- amorphous HfO2 with 6.7 OH per nm², reaction O-H* + HfCpCl3 → O-Hf(C5H5)Cl2* + HCl (HfCpCl3 = trichloro(cyclopentadienyl)hafnium) at a full inhibitor layer of butanethiol (bound by BuSH + OH* → C4H9S* + H2O; 3.3 per nm²), 1.19 nm² cell, gas at 10 Pa: transition-state theory on HSE06-D3(BJ)//r2SCAN+rVV10 (remark: not checked against measurements; from a constrained structure, not a true saddle; one patch of a glass that a learned potential made; with estimated vibrations) log10 of the net rate per site in s⁻¹, ignoring competing reactions (150 °C) -1.4, log10 of the net rate per site in s⁻¹, ignoring competing reactions (250 °C) 0.8, log10 of the net rate per site in s⁻¹, ignoring competing reactions (350 °C) 0.4